## YbCu₂Mo₃O₁₂ (P2₁/m)
HSE results
computed lowest direct bandgap: 0.57 eV

## CaZn₁₃ (Fm3̄c)
r²SCAN results
B0: 87 GPa